With DFT-PBE, we obtain for the (210) surface of LiO (space group Fm-3m) a vacuum work function of 5.74 eV.
With DFT-r2SCAN, we obtain for the (11-20) surface of Ca2IrB (space group P-3m1) a vacuum work function of 3.20 eV.
Calculations on a (101)-oriented surface of tungsten silicide (WSi) (space group P4/nmm, no. 129) with DFT-PBE yield a vacuum work function of 4.75 eV.
With DFT-r2SCAN, we obtain for a (103)-oriented surface of yttrium nickel silicide (YNi₂Si₂) (space group I4/mmm, no. 139) (ISPIN = 1) a vacuum work function of 4.14 eV.
With DFT-r2SCAN, we obtain for a (0001)-oriented surface of Ba₂Pt intermetallic (space group R-3m, no. 166) a vacuum work function of 2.51 eV.
With r²SCAN+rVV10, we obtain for a (111)-oriented surface of LaPt₃ intermetallic (space group Pm-3m, no. 221) a vacuum work function of 3.80 eV.
With DFT-r2SCAN, we obtain for a (0001)-oriented surface of thallium hafnium titanium sulfide (TlHf₂TiS₆) (space group P-62m, no. 189) a vacuum work function of 5.36 eV.
With DFT-PBE, we obtain for a (0001)-oriented surface of NbNi₂Pt₆ intermetallic (space group P-31m, no. 162) (ISPIN = 1) a vacuum work function of 5.15 eV.
With r²SCAN+rVV10, we obtain for the (100) surface of rock-salt TaC (space group Fm-3m) a vacuum work function of 3.68 eV. When TaC (Fm-3m) is measured, the work function is 3.8 eV.
Calculations on the (211) surface of ScPd (space group Pm-3m) with DFT-PBE yield a vacuum work function of 3.37 eV.
Calculations on a (001)-oriented surface of tantalum molybdenum nitride (TaMoN) (space group P4/nmm, no. 129) with DFT-PBE yield a vacuum work function of 2.72 eV.
With DFT-PBE, we obtain for a (111)-oriented surface of actinium iridium boride (AcIr₂B₂) (space group Fddd, no. 70) a vacuum work function of 2.37 eV.
Calculations on B₂C₂LaTh(11-1) (space group P2/m, no. 10) with DFT-r2SCAN yield a vacuum work function of 2.57 eV.
Calculations on a (100)-oriented surface of Ba₁₃Pd₂Pt₅ intermetallic (space group C2/m, no. 12) with r²SCAN+rVV10 yield a vacuum work function of 2.47 eV.
Calculations on the (100) surface of Ca3La8N9H2 (space group C2/m) with r²SCAN+rVV10 yield a vacuum work function of 1.74 eV.
Calculations on a (10-11)-oriented surface of BaCu₂ intermetallic (space group P6/mmm, no. 191) with DFT-r2SCAN yield a vacuum work function of 2.60 eV.